Task: estimate the DFT (PBEsol) result for antimony-doped ZrO2 in the polar Pca2_1 phase, Sb on 18.8% of cation sites with compensating V_O on 4.69% of O sites (stress-free, one quasi-random Zr26Sb6O61 cell).
Answer: mean strain-clamped static permittivity, electronic plus ionic 28.5, static dielectric constant along the long a axis at fixed strain 25.1, ε22^S (static) 30.2 and static dielectric tensor component ε33 at fixed strain, with 3 along the polar axis c 30.1

Q: What does hybrid DFT (HSE06) give for tetragonal (P42/nmc) ZrO2 doped with 12.5 cation% Ge clustered on neighboring cation sites (stress-free, Zr28Ge4O64 cell) (remark: the same calculation in r2SCAN+rVV10 missed its lab check)?
A: The mean strain-clamped static permittivity, electronic plus ionic is 37.7, the smallest principal component of the clamped static dielectric tensor is 19.2, the intermediate principal static dielectric constant at constant strain is 43.1 and the largest principal low-frequency dielectric constant, clamped (fixed strain) is 50.8.

Task: estimate the DFT (LDA) result for tetragonal P42/nmc ZrO2 with Ti substituting 6.25% of the cations (clamped to the polar phase's (111) plane at -1% biaxial strain, in its own lowest orientation, one quasi-random Zr30Ti2O64 cell) (remark: the same calculation in r2SCAN+rVV10 missed its lab check).
Answer: mean strain-clamped static permittivity, electronic plus ionic 44.7, static ε^S33 in the film frame, fourfold axis at ~55° to the film normal 54.1, smallest principal component of the clamped static dielectric tensor 21.8, intermediate principal static dielectric constant at constant strain 44.1 and largest principal low-frequency dielectric constant, clamped (fixed strain) 68.4

Q: What does r2SCAN+rVV10 with PBEsol's Born charges and ε∞ give for SrTiO3 with the perovskite structure ((110) film clamped to the lattice of LaNiO3, space group Imm2, pseudocubic axes a ≤ b, single domain at 0 K and fixed strain) (remark: this method missed its lab check; a very soft mode makes the permittivity uncertain normal to the film; functionals disagree over twofold along one direction; functionals disagree on whether it's polar; the cell is polar, so this may be a frozen ferroelectric's response; omits the quantum motion that keeps real SrTiO3 non-polar)?
A: The directionally averaged static relative permittivity εr is 640, the through-thickness static relative permittivity is 1400, the static dielectric constant ε0 in the a direction is 900, the b-axis static k value is 920 and the total (ionic + electronic) dielectric constant in the c direction is 97.6.

Task: estimate the DFT (LDA) result for tetragonal (P42/nmc) Hf0.75Zr0.25O2:Ba with Ba at a cation-site fraction of 3.12% and compensating V_O at an O-site fraction of 1.56% (stress-free, one quasi-random Hf23Zr8BaO63 cell) (remark: the same calculation in r2SCAN+rVV10 missed its lab check; the tetragonal cell is distorted, and is tetragonal only on average).
Answer: mean strain-clamped static permittivity, electronic plus ionic 35.1, smallest principal component of the clamped static dielectric tensor 29.4, intermediate principal static dielectric constant at constant strain 30.4 and largest principal low-frequency dielectric constant, clamped (fixed strain) 45.5

Task: estimate the r2SCAN+rVV10 result for monoclinic (P21/c) HfO2 with In on 12.5% of the cation sites and Ta on 12.5% of the cation sites (stress-free, one quasi-random Hf24In4Ta4O64 cell).
Answer: mean strain-clamped static permittivity, electronic plus ionic 18.2, smallest principal component of the clamped static dielectric tensor 14.8, intermediate principal static dielectric constant at constant strain 19.3 and largest principal low-frequency dielectric constant, clamped (fixed strain) 20.6

Task: estimate the DFT (LDA) result for indium-doped ZrO2 in the polar Pca2_1 phase, In on 6.25% of cation sites with compensating V_O on 1.56% of O sites ((111) film at -2% biaxial strain, one quasi-random Zr30In2O63 cell) (remark: not checked against measurements).
Answer: mean strain-clamped static permittivity, electronic plus ionic 23.9, clamped out-of-plane dielectric constant of the film (static) 24.8, mean electronic dielectric constant 5.44, static dielectric constant along the long a axis at fixed strain 19.9, ε22^S (static) 24.5 and static dielectric tensor component ε33 at fixed strain, with 3 along the polar axis c 27.1

Q: What does DFT (LDA) give for the P21/c monoclinic phase of ZrO2 with Y dopants at 6.25% of cation sites and charge-neutralizing O vacancies at 1.56% of sites (clamped to the polar phase's (001) plane at -1% biaxial strain, in its own lowest orientation, one quasi-random Zr30Y2O63 cell) (remark: not checked against measurements)?
A: The mean strain-clamped static permittivity, electronic plus ionic is 18.5, the static εzz at fixed strain, z along the film normal, the long axis along z and the twofold axis normal to z is 15.9, the mean electronic dielectric constant is 5.21, the smallest principal component of the clamped static dielectric tensor is 15.7, the intermediate principal static dielectric constant at constant strain is 19.3 and the largest principal low-frequency dielectric constant, clamped (fixed strain) is 20.4.

Task: estimate the DFT (PBEsol) result for rutile TiO2 with 4 Ce for Ti in 8 formula units (one quasi-random cell, stress-free, space group P1, the ideal rutile cell's axes a ≤ b, single domain at 0 K and fixed strain) (remark: the same calculation in r2SCAN+rVV10 missed its lab check; the rutile cell is partly reconstructed; the cell is polar, so this may be a frozen ferroelectric's response; undoped rutile TiO2 comes out much too soft).
Answer: directionally averaged static relative permittivity εr 35.9, static dielectric constant ε0 in the a direction 33.2, b-axis static k value 33.9 and total (ionic + electronic) dielectric constant in the c direction 40.5

Task: estimate the DFT (LDA) result for Ti-substituted SrTiO3 perovskite (1 Ti replacing Sr, 1 Sr vacancy, 4-f.u. cell) (lowest arrangement found, stress-free, space group P1, pseudocubic axes a ≤ b ≤ c, single domain at 0 K and fixed strain) (remark: the same calculation in r2SCAN+rVV10 missed its lab check; omits the quantum motion that keeps real SrTiO3 non-polar).
Answer: directionally averaged static relative permittivity εr 27.1, static dielectric constant ε0 in the a direction 29.0, b-axis static k value 35.3 and total (ionic + electronic) dielectric constant in the c direction 17.1

Q: What does DFT (PBEsol) give for Sr-substituted anatase TiO2 with 2 Sr on the Ti sublattice and 2 vacancies on the O sublattice per 8 f.u. (lowest arrangement found, stress-free, space group P-1, the ideal anatase cell's axes a ≤ b, single domain at 0 K and fixed strain) (remark: the same calculation in r2SCAN+rVV10 missed its lab check; the anatase cell is probably only metastable; the anatase cell is partly reconstructed)?
A: The directionally averaged static relative permittivity εr is 14.6, the static dielectric constant ε0 in the a direction is 15.1, the b-axis static k value is 11.9 and the total (ionic + electronic) dielectric constant in the c direction is 16.8.

Task: estimate the DFT (PBEsol) result for charge-compensated Al/Sc co-doped polar orthorhombic Hf0.5Zr0.5O2 (Pca2_1) with Al on 6.25% and Sc on 6.25% of cation sites and vacancies on 3.12% of O sites (stress-free, one quasi-random Hf14Zr14Al2Sc2O62 cell) (remark: a more distorted form of the stress-free polar phase is lower).
Answer: mean strain-clamped static permittivity, electronic plus ionic 27.7, static dielectric constant along the long a axis at fixed strain 22.0, ε22^S (static) 27.2 and static dielectric tensor component ε33 at fixed strain, with 3 along the polar axis c 33.9